Relaxed structures from a DFT study of the reaction AlH(CH3)2* → AlH(CH3)* + CH3* on Al/Sc-terminated Al3Sc(111) precovered with 3.0 (Cp) per nm²

They can include metastable forms and reference structures, such as a clean host or a free molecule. Learned potentials proposed many of the starting structures, and made any amorphous part.

A slab (Al84C30H30Sc28), relaxed in rev-vdW-DF2 with the first 56 atoms held:
172
Lattice="15.3199 0 0 -7.66 13.2674 0 0 0 25" pbc="T T F"
Sc 0 0 6
Al 7.66 0 6
Al 2.736 0.948 6
Al 10.396 0.948 6
Sc 5.471 1.895 6
Al 13.131 1.895 6
Al 0.547 2.843 6
Al 8.207 2.843 6
Al 3.283 3.791 6
Sc 10.943 3.791 6
Al -1.641 4.738 6
Al 6.019 4.738 6
Sc 1.094 5.686 6
Al 8.754 5.686 6
Al -3.83 6.634 6
Al 3.83 6.634 6
Al -1.094 7.581 6
Sc 6.566 7.581 6
Al 1.641 8.529 6
Al 9.301 8.529 6
Sc -3.283 9.477 6
Al 4.377 9.477 6
Al -0.547 10.424 6
Al 7.113 10.424 6
Al -5.471 11.372 6
Sc 2.189 11.372 6
Al -2.736 12.32 6
Al 4.924 12.32 6
Al 6.019 0.316 8.364
Al 13.678 0.316 8.364
Al 1.094 1.264 8.364
Sc 8.754 1.264 8.364
Al 3.83 2.211 8.364
Al 11.49 2.211 8.364
Sc -1.094 3.159 8.364
Al 6.566 3.159 8.364
Al 1.641 4.107 8.364
Al 9.301 4.107 8.364
Sc 4.377 5.054 8.364
Al 12.037 5.054 8.364
Al -0.547 6.002 8.364
Al 7.113 6.002 8.364
Al 2.189 6.95 8.364
Sc 9.848 6.95 8.364
Al -2.736 7.897 8.364
Al 4.924 7.897 8.364
Sc 0 8.845 8.364
Al 7.66 8.845 8.364
Al -4.924 9.793 8.364
Al 2.736 9.793 8.364
Al -2.189 10.74 8.364
Sc 5.471 10.74 8.364
Al 0.547 11.688 8.364
Al 8.207 11.688 8.364
Sc -4.377 12.636 8.364
Al 3.283 12.636 8.364
Al 4.367 0.607 10.738
Sc 12.046 0.652 10.722
Sc 2.197 2.51 10.692
Sc 7.633 4.432 10.725
Sc -2.203 6.327 10.69
Sc 3.296 8.223 10.688
Sc 8.748 10.115 10.698
Sc -1.079 11.989 10.734
Al -0.525 1.599 10.838
Al 7.157 1.578 10.756
Al 9.855 2.567 10.791
Al 4.882 3.523 10.761
Al 12.595 3.499 10.846
Al 0.022 4.44 10.806
Al 2.697 5.36 10.795
Al 10.39 5.359 10.797
Al 5.444 6.324 10.85
Al 0.577 7.243 10.82
Al 8.187 7.277 10.802
Al -4.373 8.25 10.796
Al -1.627 9.142 10.841
Al 6.019 9.144 10.796
Al 1.132 10.099 10.822
Al -3.803 11.039 10.784
Al 3.815 11.078 10.79
Al 6.586 12.026 10.795
Al 1.645 12.949 10.823
Al -6.022 12.955 10.81
Al 10.332 1.054 13.034
Sc 5.458 1.915 13.038
Al 8.768 5.767 13.047
Al 11.423 6.694 13.004
Al 4.376 9.559 13.025
Al -5.383 11.384 13.029
Al 7.62 0.094 13.143
Al 2.829 0.944 13.089
Al 13.206 1.963 13.114
Al 0.56 2.974 13.129
Al 5.912 4.68 13.143
Al -1.505 4.767 13.12
Al 3.643 6.548 13.091
Al -0.966 7.498 13.113
Al 9.306 8.505 13.107
Al -0.445 10.345 13.058
Al 7.052 10.415 13.05
Al 4.995 12.288 13.054
Al -2.759 12.402 13.135
Al 8.157 2.818 13.169
Al 1.625 8.458 13.206
Al 3.241 3.799 13.272
Sc 10.941 3.851 13.606
Sc 6.494 7.562 13.581
Sc -3.216 9.496 13.589
Sc 2.206 11.462 13.622
Sc -7.6 13.261 13.596
Sc 1.074 5.673 14.362
H 9.186 0.641 15.711
C 11.573 5.055 15.725
H 4.779 5.744 15.694
H -3.197 5.989 15.721
C 5.484 6.571 15.693
C 5.156 7.954 15.682
H 4.148 8.361 15.656
C -1.838 9.727 15.707
H -0.767 9.899 15.723
C 3.234 12.452 15.723
H -5.115 12.773 15.685
C 1.88 12.881 15.72
C -6.186 12.958 15.697
H 4.106 13.1 15.7
C 0.868 0.971 15.782
H 1.41 1.912 15.819
C 12.137 3.758 15.828
C 10.16 4.926 15.771
H 9.458 5.752 15.807
C 6.891 6.456 15.836
H -1.91 7.506 15.784
C -2.45 8.446 15.751
C 6.361 8.691 15.844
C -2.861 10.708 15.803
H 8.247 10.903 15.787
C 8.105 11.981 15.76
C 14.784 0.784 15.922
C 11.073 2.825 15.921
C 9.849 3.547 15.89
H 13.199 3.536 15.896
C 7.432 7.768 15.935
C -3.85 8.633 15.884
C -4.105 10.027 15.907
C 3.246 11.042 15.894
C 1.058 11.735 15.869
H -2.711 11.783 15.893
C 6.867 12.658 15.909
H 8.853 3.126 16.018
H 7.424 5.517 15.95
H 10.732 7.847 16.016
H 6.433 9.769 15.954
H 4.135 10.43 16.012
C 1.904 10.597 15.981
H -0.022 11.764 15.985
H 14.045 1.563 16.088
H 11.178 1.76 16.093
H 8.473 8.023 16.117
H -5.07 10.49 16.079
H 5.905 12.179 16.067
H 1.589 9.572 16.16
H 0.289 3.472 16.547
C 0.65 4.495 16.523
C 2.008 4.909 16.537
C -0.163 5.653 16.542
H 2.877 4.254 16.554
H -1.247 5.658 16.599
C 2.028 6.328 16.566
C 0.686 6.787 16.564
H 2.914 6.95 16.63
H 0.36 7.823 16.619
